DFT results

Within optB88-vdW, Ir1 Ta4 W3 [Pmmm] (remark: doubtful: it includes the strain energy of another functional's geometry) is found to have a ΔH_f of -0.25 eV atom⁻¹.
Within GGA-PBEsol, Gd1 O6 Sc2 Y1 [Pmn2_1] is found to have an average nearest-neighbor distance around Y (CN = 8) of 2.470 Å.
Fe1 Ir1 Pt6(100) surface [I4/mmm] (film thickness 7.7 Å) was studied in GGA-PBEsol, where its net spin moment equals 0.53 μB per atom.
Within WC, a Tl_{Si} center (site 3 of 3) in orthorhombic BaSi2 [Pnma] (on 1 of 16 sublattice sites) (remark: doubtful: the moment doesn't fit the electron count, so bands are partly filled on this k-mesh) is found to have a net μ_spin per cell of 0.832 μB and a largest on-site spin moment of 0.066 μB.
Within r²SCAN, La3 Pb4 Ru4 Si4 Y1 [Cm] is found to have a cell volume per atom of 22.1 Å³/atom.
A Na dopant on a Sc site in rock-salt ScS (1 out of 16) was studied in GGA-PBEsol, where its N(E) within ~0.4 eV of E_F equals 0.484 states/eV per atom.
Within r²SCAN, a Ga_{Ge} center in Ge1 Si5 [Pmn2_1] (on 1 of 4 sublattice sites) is found to have a substitution energy E_sub of 0.63 eV.
A H_{i} (q = 0) center in Ag3 Bi2 Cs1 Rb2 [R-3m] (32-atom host supercell, chemical potentials taken from the elemental phases) was studied in r²SCAN, where its E_f equals 0.99 eV.
A V_{Tl} (q = 0) center in B1 O3 Tl3 [P6_3/m] (28-atom supercell) was studied in HSE06, where its calculated maximum gap around the Fermi energy equals 1.768 eV and its calculated E_gap (HOMO-LUMO) equals 0.000 eV.
Within r²SCAN, SrCa3Cu2Sb2 [P-4m2] is found to have a bulk modulus B_0 of 43 GPa.
Within LDA, Cr4 Mo3 V2(10-10) surface [P-3m1] (film thickness 14.5 Å) is found to have a N(E) within ~0.2 eV of E_F of 0.719 states/eV per atom.
As2 La6 P3 Sb1 [C2/m] was studied in MACE-MPA-0 (machine-learned potential), where its cell volume per atom equals 29.5 Å³/atom.
A Vac_{Mo} (q = 0) center in Mo1 V4 Zr1 [F-43m] (24-atom host supercell, chemical potentials taken from the elemental phases) was studied in vdW-DF3-opt2 (remark: doubtful: it includes the strain energy of another functional's geometry), where its E_f equals 4.74 eV.
C3 Ge1 Si3 Sn1 [Amm2] was studied in r²SCAN, where its cell volume per atom equals 14.0 Å³/atom.
Bi1 Cu6 P1 S8 [F-43m] was studied in SOGGA11, where its N(E) within ~0.4 eV of E_F equals 0.473 states/eV per atom and its excess enthalpy over a mechanical mixture of P-43m Cu3BiS4 and P-43m Cu3PS4 equals 41.16 meV/atom.
Within r²SCAN, Cd2 S1 Se3 Zn2 [P3m1] is found to have a lattice parameter along the a axis of 4.112 Å and a lattice parameter c of 13.59 Å.
Within GGA-PBEsol, P substituting for Te in CuHg2GaTe4 [I-42m] (1 in 16) is found to have a substitution energy E_sub of 0.50 eV.
Within rVV10, a nanosheet of Mo1 S2 Ta1 Te2 [Pm] (thickness 1 layer) is found to have a N(E) within ~0.2 eV of E_F of 0.731 states/eV per atom.
Sr1 Te2 [C2/c] was studied in r²SCAN, where its cell volume per atom equals 37.0 Å³/atom.
Within r2SCAN+SOC, a V_{Au} (q = 0) center in Au1 Bi1 Mg2 Pd4 [R-3m] (32-atom supercell) is found to have a N(E) within ~0.4 eV of E_F of 0.380 states/eV per atom.
Within r2SCAN+SOC, Cs1 Te1 Tl1(11-20) surface [P3m1] (film thickness 12.4 Å) is found to have a surface energy of 0.13 J/m2.
The (010) surface of Ag5Cu4 [Fmmm] (6.1 Å film) was studied in optPBE-vdW (remark: doubtful: it includes the strain energy of another functional's geometry), where its surface energy equals 1.11 J/m2.
Hf4Zr2S3 [P-1] was studied in r2SCAN+D3(BJ), where its cell volume per atom equals 19.4 Å³/atom.
Within SG4, a nanosheet of Hf2 Se10 Sn3 [C2/m] (thickness 1 layer) is found to have a work function Φ of 5.81 eV.